Calculated properties

Calculations on a surface O atom (bonded to Si, and to Al of the adsorbate; 0.3 Å below the adsorbate-free surface's top heavy atom) beside the adsorbed product of the step O-AlMe(OiPr)* + O3 → O-AlMe(OCMe2-OOOH)* (earlier: AlMe2(OiPr) monomer binds at O-H and loses Me as CH4) on α-cristobalite SiO2(101) with 4.9 single silanols per nm² (coverage 0.61 per nm²) with r2SCAN on r2SCAN+rVV10 geometries (remark: the product may have lower forms) yield a ground-state QTAIM charge of O of -1.62 e and a Bader charge on core-ionised O, counting the hole's positive charge of -0.89 e.